crystal	space group	system	theory	result
lead iodide hydroxide (Pb(OH)I)	Pnma	oxygen-site vacancy (V<sub>O</sub>)	DD-RSH-CAM	(2+/0) level relative to the valence band maximum 1.62 eV; (2+/0) level's depth below the conduction band minimum 2.61 eV; (0/2-) level relative to the valence band maximum 3.72 eV; (0/2-) level's depth below the conduction band minimum 0.51 eV
Ca<sub>2</sub>LuRuO<sub>6</sub> (calcium lutetium ruthenium oxide)	P2<sub>1</sub>/c	(010)-oriented surface, terminated by O over O and Ca	r²SCAN	E − E<sub>VBM</sub> of occupied surface states 0.28 eV; azimuthally averaged tensile surface stress 0.3 N/m